Computed values

Within r2SCAN, a H interstitial defect (H_{i}) in LuPd3 (space group Pm-3m, no. 221) is found to have a H binding energy (one added atom) of 0.40 eV, a volume occupied by a single inserted H atom of 1.8 Å³ and a change in total magnetic moment of the cell on adding one H atom of 0.00 Bohr magnetons.
BaH4O4Pb (space group P2, no. 3) was studied in HSE06, where its calculated E_gap equals 4.23 eV.